Computed values

At the EAM (force field) level, WMo8(1 0 1) [I4/mmm, no. 139] (slab thickness = 8.9 Å) shows a surface energy of 2.57 J/m2.
At the r2SCANh level, F substituting for O (2-fold site) in LiNbO3 [Pm] (1 in 18) (remark: doubtful) shows a net spin moment of the cell of 0.000 μB and a largest spin moment on one atom of 0.000 μB.
According to DFT (r2SCAN), the In_{Ti} defect in Ti2GaC MAX phase (substituted fraction x = 1/16) has a density of states within about 0.4 eV of the Fermi level of 0.347 states/eV per atom.
At the DFT-PBEsol level, RhCo3Ni2Al6(0 0 1) [C2/m, no. 12] (slab thickness = 18.3 Å) shows a magnetic moment of 0.03 μB/atom.
At the DFT (LDA) level, a neutral Al vacancy (next to 4 Al, 6 Cu and 2 Zr) in ZrCu7Al5 [Cm] (26-atom cell) shows a density of states within about 0.4 eV of the Fermi level of 0.404 states/eV per atom.
According to TM, a neutral Ar interstitial in Po [R-3m] (32-atom cell) has a density of states within about 0.4 eV of the Fermi level of 0.646 states/eV per atom.
According to DFT-PBEsol, the Cl_{Se} defect in stannite Ag2CdSnSe4 (substituted fraction x = 1/20) (remark: doubtful) has a substitution energy of -0.20 eV.
At the HISS level, Ba3Cu6Si2Ge [C2/m, no. 12] shows a volume of 21.8 Å³/atom.
According to DFT (r2SCAN), HfZrTiNi4P4 [Pm] has a volume of 14.0 Å³/atom.
At the DFT (LDA) level, a (11-20) film of TlCdInBr6 (ca. 10 Å thick, outermost bromine exchanged for iodine) shows an electron affinity of 4.25 eV.
At the hybrid DFT (HSE06) level, the Pb_{Li} defect (site 2 of 2) in Li2CaHfF8 [I-4, no. 82] (substituted fraction x = 1/4) shows a lattice constant c of 10.32 Å, a mean distance from the doped site to its 4 nearest neighbours of 2.482 Å and a change in volume per atom of 13.98 %.
At the DFT (r2SCAN) level, SrAu2Ga2Sn(11-20) [P-3m1, no. 164] (slab thickness = 4.5 Å) shows a density of states within about 0.2 eV of the Fermi level of 0.523 states/eV per atom.
According to MACE-MPA-0 (machine-learned potential), CoPt4Cu7 [P2/m, no. 10] has a formation energy of -0.09 eV/atom.
At the optB86b-vdW level, the (110) surface of RuPtNi2Al2 [P4mm] (9.9 Å film) shows a density of states within about 0.2 eV of the Fermi level of 0.882 states/eV per atom.
At the hybrid DFT (HSE06) level, the (10-10) surface of Ta2AlC MAX phase [P63/mmc] (8.0 Å film) shows a work function of 4.28 eV.
According to MS-B86bl, 2H-niobium disulfide (remark: doubtful: the cells may differ in a second way, such as a distortion that only some of them made, so their differences needn't come from the stated change) has a density of states within about 0.4 eV of the Fermi level of 0.696 states/eV per atom.